First-principles data

compound & symmetry & method & specific surface energy [J/m²] \\
\hline
(10$\bar{1}$2)-oriented NbSe surface & P6$_3$/mmc, hexagonal & r2SCAN+rVV10 & 0.7 \\
(011)-oriented Ag$_2$ZnSnS$_4$ surface & Pc, monoclinic & DFT (r2SCAN) & 0.3 \\
(010)-oriented ordered Cd$_{0.25}$Zn$_{0.75}$Se surface & Pmn2$_1$, orthorhombic & r2SCAN+rVV10 & 0.5 \\
(111)-oriented AuGa$_2$ surface & Fm$\bar{3}$m, cubic & DFT (r2SCAN) & 0.8 \\